With HSE06@PBE, we obtain for ZrSi<sub>2</sub>N<sub>4</sub> in Pm a calculated minimum direct band gap of 3.591 eV. Calculations on GaB<sub>3</sub>N<sub>2</sub>Sb<sub>2</sub> in R3m with rev-vdW-DF2 yield a heat of formation of 0.3 eV/atom. With SCAN, we obtain for AlIn<sub>2</sub>Sc<sub>2</sub>N<sub>5</sub> in I4mm a calculated minimum direct band gap of 0.934 eV. With DFT-PBEsol, we obtain for L12 NiFe<sub>3</sub> an average volume per atom of 11 Å3/atom. Calculations on SnSi<sub>2</sub> in P3m1 with PW91 yield an average volume per atom of 25 Å3/atom. Calculations on Ga<sub>2</sub>BAs<sub>3</sub> in P3m1 (under 1 GPa pressure) with DFT-PBE yield an average volume per atom of 20 Å3/atom. With DFT-PBE, we obtain for Sc<sub>2</sub>Ge<sub>2</sub>Se<sub>5</sub> in P-3m1 a m<sub>e</sub>* of 0.24 m0. Calculations on Zn<sub>2</sub>EuGe<sub>2</sub> in P4/nmm ((110) plane strained biaxially by +1.5%) with PET-OMat-S (machine-learned potential) yield an average volume per atom of 21 Å3/atom.